Computed values

The etch step (*O)2Si(CH3)2 + H2O(g) → (*O)Si(CH3)2(OH) + *OH (H2O breaking the Si-O back bond) on amorphous SiO₂ with 4.1 × 10¹⁴ Si-CH₃ groups/cm² (reacting Si: initial d(Si-O) = 1.64, 1.65 Å, d(Si-C) = 1.84, 1.85 Å, 1.64 Å bond broken, 1.45 nm² supercell) was studied in HSE06-D3(BJ)//r2SCAN+rVV10 with a ωB97M-V cluster correction (remark: not checked against measurements; may include the release of crowding strain; one patch of a glass that a learned potential made; one site of one small amorphous model), where its reaction energy (from the separated reactants to the product) equals -0.32 eV.
Within r2SCAN, tetragonal (P42/nmc) HfO2 (clamped to the polar phase's (001) plane at 0% biaxial strain, in its own lowest orientation) (remark: not checked against measurements) is found to have a shortest edge of the pseudocubic cell of 5.030 Å, a middle edge of the pseudocubic cell of 5.060 Å and a longest edge of the pseudocubic cell of 5.247 Å.
A vacancy of C next to a vacancy of Si in 3C-SiC (F-43m) (3C polytype, charge -1, spin 1/2, about Cs symmetry, nucleus: Si with 4 C at 1.83 to 1.91 Å, 1.83 Å from the atom with the most spin, mean of 2 alike) was studied in HSE06 (remark: the isotropic part lacks core polarization), where its principal ²⁹Si hyperfine value (smallest in size) equals 28.6 MHz, its principal ²⁹Si hyperfine value (middle in size) equals 30.1 MHz and its principal ²⁹Si hyperfine value (largest in size) equals 32.3 MHz.
the Σ49 (853)[-111] symmetric tilt grain boundary in fcc Al was studied in r2SCAN + Landauer transport (remark: this method missed its lab check), where its specific resistance equals 0.369 fΩ m², its mean electron reflection probability equals 34.1 % and its Landauer conductance per area equals 0.9255 ×10¹⁵ S/m².
wz-ZnO with a cation-site Mg concentration of 75% (stress-free, single Mg₃₆Zn₁₂O₄₈ special quasirandom structure, collective polarization reversal through the hexagonal-BN-like intermediate) was studied in r2SCAN+rVV10 (remark: this method missed its lab check; the path passes a structure below both polar states; real films switch at far lower fields), where its intrinsic coercive field from the path's steepest slope (forward) equals 13.0 MV/cm and its intrinsic coercive field from the path's steepest slope (backward) equals 13.2 MV/cm.
(2,4-dimethylpentadienyl)(ethylcyclopentadienyl)ruthenium adsorbed on a full inhibitor layer of acetylacetone (enol) (bound by Hacac → C5H7O2* + ½ H2; 2.5 per nm²), less one molecule per cell, on Ru(0001) (clean surface) (cell footprint 1.57 nm²) was studied in transition-state theory on r2SCAN+rVV10 (remark: not checked against measurements; with estimated vibrations), where its Arrhenius activation energy of molecular desorption (250 °C) equals 0.97 eV, its log10 of the prefactor of molecular desorption in s⁻¹ (250 °C) equals 18.9, its log10 of the rate constant of molecular desorption in s⁻¹ (150 °C) equals 7.3, its log10 of the rate constant of molecular desorption in s⁻¹ (250 °C) equals 9.5 and its log10 of the rate constant of molecular desorption in s⁻¹ (350 °C) equals 11.0.
Within HSE06 on r2SCAN geometries, an In atom (neighbours O at 2.08, 2.09, 2.23, 2.23 and 2.25 Å; nearest metal Zn at 3.08 Å; 2.18 Å from the defect) at an O vacancy (charge +1; the missing O was bonded to 1 In and 2 Ga; nearest metals Ga at 1.7 Å, In at 2.2 Å, Ga at 2.5 Å, Zn at 3.0 Å and Ga at 3.5 Å) in a-InGaZnO₄ (low density, 5.53 g/cc) (remark: a learned potential made the glass; it may ionize in a larger cell; this form is never the stable one in HSE06) is found to have a net s spin on the atom (in its PAW sphere) of 0.025 electrons, a net p spin on the atom (in its PAW sphere) of 0.019 electrons and a net d spin on the atom (in its PAW sphere) of 0.009 electrons.
a two-atom system of uncharged C and S in free space (lowest state found, E(AB) − E(A) − E(B)) was studied in scalar-relativistic MP2 (remark: not checked against measurements; the basis may hold a barely bound electron too tightly), where its interaction energy (0.15 Å apart) equals 3814.8 eV.